Simulation summary

CdZnPbGeAs4 (#82)
functional: SG4
CdZnGe2As4–CdZnPb2As4 mixing energy (I-4 endmembers as reference): 14.20 meV atom⁻¹